Simulation summary

shorted metal-ferroelectric-metal structure of Pca2_1 Hf0.5Zr0.5O2(001) with Mo(110) as top and bottom electrodes, 8 cation planes thick, ordered alloy, bcc Mo strained to fit the film, single domain, polarization counted from cubic fluorite, with In in place of all the outermost cations and 1/2 O removed for each outermost cation at its top interface, polarized away from the top interface, at the interface that the polarization points away from
functional: r2SCAN+rVV10
remark: not checked against measurements; an interface reacted; the film reconstructed here
N_contacts/A for O(film)–Mo(electrode): 15.1 per nm²
smallest interatomic separation between film-side O and electrode-side Mo: 2.03 angstrom
average O(film)–Mo(electrode) bond length: 2.10 angstrom
N_contacts/A for In(film)–Mo(electrode): 18.9 per nm²
smallest interatomic separation between film-side In and electrode-side Mo: 2.85 angstrom
average In(film)–Mo(electrode) bond length: 3.10 angstrom

cubic GaP (#216), substitutional Te on the P site at the Ga core of the Lomer edge dislocation, Burgers vector 1/2⟨110⟩, line along ⟨110⟩, glide plane (001), core structure: 5/7 ring, one defect per 15.4 Å of line
functional: r2SCAN meta-GGA
remark: this method missed its lab check in Si; includes the potential of a charged line, which depends on the cell; the crystal between the cell's cores is strongly sheared
E_b to the dislocation (q = +1, E_b > 0 attractive): 1.30 eV

bixbyite In2O3, complex formed by an In-site vacancy and a Mo dopant on an In site (V_In–Mo_In), 6-fold O-coordinated In site (mean distance 2.18 Å) and 6-fold O-coordinated In site (mean distance 2.19 Å), total magnetic moment 1 μB for q = +1 and 0 μB for q = 0
functional: HSE06 + one-dimensional multiphonon theory
remark: one charge is never the lowest (negative U); the carrier changes its orbital on the way; the host also self-traps holes; from an extrapolated curve; such values missed their lab check badly, and real capture can be far faster
σ_p (direct multiphonon, 300 K, q = 0): 7e-15 cm²
σ_p (direct multiphonon, 150 K, q = 0): 1.1e-14 cm²
σ_p (direct multiphonon, 450 K, q = 0): 5e-15 cm²
direct multiphonon hole capture coefficient at 300 K for the defect in charge state 0: 3.7e-08 cm³/s
thermal activation energy of σ_p near 300 K, hole capture by the defect in charge state 0: -0.02 eV

zinc-blende InP (F-43m), Pd on In's site, net spin 2 μB at charge -1 and 1 μB at charge -2
functional: DD-r2SCAN
remark: the spin is unsure
ε(1−/2−) − E_v: 1.30 eV
E_c − ε(1−/2−): 0.18 eV

amorphous InGaO_x (In/Ga = 2/1), O atom (neighbours Ga at 1.91 Å (which has 6 O), Ga at 1.93 Å (5 O), In at 2.16 Å (5 O)), quenched structure 2, no defects, broadening of 1 eV, energy axis shifted so the ZnO peak matches experiment
functional: LAK with a full core hole on r2SCAN geometries
remark: not checked against measurements; a learned potential made the glass
O K-edge XAS peak cross-section (1st of 2 peaks): 0.83 Mb
σ_peak (O K-edge, 2nd of 2 peaks): 1.03 Mb

Ge(111), with one H on each top Ge atom, reaction Ge-H* + InMe3 → Ge-InMe2* + CH4 (ligand exchange on a hydrogen-ended surface), surface supercell of 1.25 nm²
functional: transition-state theory on ωB97M-V//r2SCAN+rVV10
remark: not checked against measurements
lg(k/s⁻¹), adsorbed state → TS, at 300 °C: 1.6
lg(k/s⁻¹), adsorbed state → TS, at 400 °C: 3.2

SiH2(NEt2)2 adsorbed on bare Pt(111), adsorbed as the whole molecule, 0.60 per square nanometre
functional: r2SCAN+rVV10
remark: at best metastable, as a reacted form is lower in r2SCAN+rVV10
shortest H_ads–Pt_surf bond distance: 1.92 angstrom
largest change in C-H bond length on adsorption: 0.080 angstrom
largest change in C-N bond length on adsorption: -0.035 angstrom
largest change in Si-N bond length on adsorption: 0.022 angstrom

a Ga dangling bond (backed by two As and one O) near the interface of Al2O3 on Ga-terminated GaAs(001), 0.5 Å into the GaAs from interface 2, the lower cation-terminated (001) face of GaAs against Al2O3, total charge 0, reaction: Ga• + HCl → Ga-Cl + H
functional: RPBE
remark: one path at one site in one model; an end point may not be fully relaxed; may include a change elsewhere in the stack; not checked against measurements
ΔE(∞), reactants and products each at infinite separation: 1.61 eV

amorphous InZnO_x (In/Zn = 1/2), O atom (neighbours Zn at 1.95 Å (which has 4 O), Zn at 1.98 Å (4 O), In at 2.09 Å (5 O), In at 2.21 Å (5 O)), quenched structure 3, no defects, broadening of 1 eV, energy axis shifted so the ZnO peak matches experiment
functional: r2SCAN with half a core hole
remark: such values missed their lab check; a learned potential made the glass
photon energy at which the O K-edge absorption cross section first reaches 0.25 Mb: 531.59 eV
normalized first moment of the O K-edge XAS spectrum over 528–548 eV: 538.85 eV
O K-edge XANES peak energy (peak 1 of 3): 533.4 eV
O K-edge XAS peak position (peak 2 of 3): 537.1 eV
oxygen K-edge NEXAFS peak position (3rd peak out of 3): 545.5 eV

amorphous InGaZnO4 with 6.9 OH/nm², band of the Si-Cl stretch of Cl bonded to Si (the lower in wavenumber of 2 such; one mode per cell) at the reacting site after the step O-Si(SiCl3)Cl2* + H2O → O-Si(SiCl3)Cl(OH)* + HCl (earlier: Si2Cl6 binds at O-H and loses Cl as HCl; SiCl3 = trichlorosilyl), simulation cell of 1.2 nm²
functional: rev-vdW-DF2
remark: not checked against measurements; one small patch, and a learned potential made the glass; the product may have lower forms
IR intensity per cell with the field normal to the surface: 13 km/mol

hexagonal Hf (#194), Y diffusing by the vacancy mechanism, replacing hafnium, with a hafnium-site vacancy as its partner
functional: RPBE on r2SCAN geometries
remark: not checked against measurements
migration barrier in all three dimensions: 1.00 eV
E_saddle,max (solute hops) − E_min (solute–vacancy pair): 0.45 eV
vacancy–solute binding energy, positive for attraction: 0.18 eV

intermediate in the aqueous cleavage of the Al-O bond of AlCl2(H2O)-OAl(OH)2(H2O) (a cluster model of Al2O3) by H2O2 (keeping its O-O bond), 3 further explicit waters, etchant at 1 mol/L, a path on which the metal first binds the new group; at this point: with the bond whole and a new group other than water on the metal
functional: ωB97M-V/SMD//B3LYP-D4
Wiberg bond index of the Al–O bond to the leaving group: 0.38
IAO net charge q(Al) of the central atom: 1.21 e
partial charge on the leaving oxygen from intrinsic atomic orbital analysis: -0.89 e

the aqueous equilibrium [Mn(H2O)6]³⁺ + C2H4O7P2⁴⁻ ⇌ [Mn(C2H5O7P2)(OH)(H2O)3]⁻ + 2 H2O, ligand, in any protonation state: 1-hydroxyethane-1,1-diphosphonate
functional: ωB97M-V/SMD//B3LYP-D4 with no outer waters
remark: this method missed its lab check; the method's mean absolute error on like measurements is 9.3 log units
log10 of the stability constant at 25 °C: 59.3
standard reaction Gibbs energy at 25 °C: -338.7 kJ mol⁻¹

Ag replacing Cu at the coincidence-site interface joining the Al-terminated (001) face of θ-CuAl2 to the (001) face of TiN, areal solute density 1/0.72 nm⁻², commensurate 1:4 surface cells, θ = 0°, ε(TiN) = 0.3%, 0.3%
functional: r2SCAN meta-GGA
remark: not checked against measurements; an idealized interface, with no sites tried inside the TiN
E_seg at the TiN fracture surface vs. a bulk CuAl2 substitutional site (negative = bound): 1.81 eV

gaseous HfCl4(CO), name: carbonyltetrachlorohafnium
functional: binary-encounter-Bethe (BEB) theory on G0W0 levels//ωB97X-D3(BJ)
remark: not checked against measurements
maximum total electron ionization cross section σ_max: 20.0 Å²
energy of the electron-impact ionisation cross-section maximum: 72 eV

a single Al adatom on Pd(100)
functional: GGA-PBEsol
minimum adatom–Pd distance at the TS of the lowest-barrier hop: 2.30 angstrom
h_TS of the easiest hop (zero at the clean surface's outermost atom): 1.77 angstrom
atoms-in-molecules (AIM) charge at the saddle point of the minimum-barrier hop: 1.15 e
adatom spin moment magnitude (Hirshfeld) at the lowest-barrier hopping saddle point: 0.00 Bohr magnetons

SiO2 on Si3N4, Si atom (bonded to 4 N at 1.70 to 1.75 Å; 2.8 Å from the defect's centre; 6.2 Å into the amorphous Si3N4 from the other interface) at interstitial Si (charge +2; 6.8 Å into the amorphous Si3N4 from the interface) in a stack
functional: HSE06 ΔSCF
remark: atoms' shifts narrowly missed their lab check; one small model of the interface; includes a wider rearrangement of the stack; a bond of the stack has broken; the frozen core made Si's shifts 12% too large in test molecules; not converged with the cell's size
Si 2p binding energy shift with respect to the same atom without the defect: 0.29 eV

hydroxylated α-Al2O3(0001) surface with 15.3 bridging OH groups per nm², Zr atom (in C9H24N3Zr; bonded to 3 N, and to 3 O of the surface) of the adsorbed product of the step O-H* + Zr(NEtMe)4 → O-Zr(NEtMe)3* + HNEtMe, adsorbed at a surface density of 0.73 × 10¹⁴ per cm²
functional: r2SCAN+rVV10
remark: the product may have lower forms
d_min(Zr–N): 2.09 angstrom
d_max(Zr–N): 2.13 angstrom
smallest r(Zr–O) to a substrate atom: 2.07 angstrom
Zr-O bond length to surface (max): 2.45 angstrom
height above the topmost non-hydrogen atom of the adsorbate-free surface: 1.8 angstrom

solid Ga(C4H10NO)(tBu)2 (C4H10NO has SMILES CNCCC[O-]), molecular crystal, space group Pbcn, 8 formula units per primitive cell
functional: PBE0-D4//rev-vdW-DF2
remark: the same calculation in rev-vdW-DF2 missed its lab check on differences between like compounds
magnitude of the static lattice energy (vibrations neglected): 108.1 kJ mol⁻¹
Δ_subH at 298 K (approximated by static Δ_subE − 2RT): 103.1 kJ mol⁻¹
change in D4 dispersion energy on sublimation (static, gas minus crystal): 94.1 kJ mol⁻¹

hexagonal GeO2, complex formed by interstitial H and interstitial H (H_i–H_i), charge 0, atom: Ge with 4 O at 1.74 to 1.75 Å, 3.4 Å from the defect
functional: r2SCAN meta-GGA
ground-state q_Bader(Ge): 2.52 e
Bader charge difference Δq of Ge (defective minus pristine crystal): 0.00 e

reaction AlCpCl* → Al(Cp)* + Cl* on Al-terminated D023-ZrAl3(110)
functional: rev-vdW-DF2
TS Al···Cl distance (bond cleavage): 3.18 angstrom
magnitude of the imaginary vibrational wavenumber at the saddle point, slab kept rigid: 47 cm-1
q_Bader(ads) at the TS: -0.83 e
ZPVE correction to the forward barrier height: 0.00 eV

gaseous ZrCl3(dmp), name: trichloro(3-dimethylaminopropyl)zirconium
functional: binary-encounter-Bethe (BEB) theory on G0W0 levels//ωB97X-D3(BJ)
remark: not checked against measurements
maximum total electron ionization cross section σ_max: 31.5 Å²
energy of the electron-impact ionisation cross-section maximum: 71 eV

CO adsorbed on Ni-terminated δ-Ni2Si(100) (axes b < a < c) precovered with 5.7 CO per nm², 1.05 nm² cell
functional: rev-vdW-DF2
remark: this method missed its lab check on clean surfaces
adsorption energy, with more negative values meaning stronger binding: -1.49 eV
change in E_ads with respect to the pristine surface (positive = less strongly bound): 0.35 eV

monoclinic HfO2 (P21/c) with La on 6.25% of its metal sites, 1.56% of its O sites vacant as charge compensation and an extra 3.12% vacant without it, fully relaxed, single Hf30La2O61 SQS
functional: HSE06 on r2SCAN+rVV10 geometries
remark: not checked against measurements
energy relative to the polar orthorhombic Pca2_1 phase: -37.6 meV per formula unit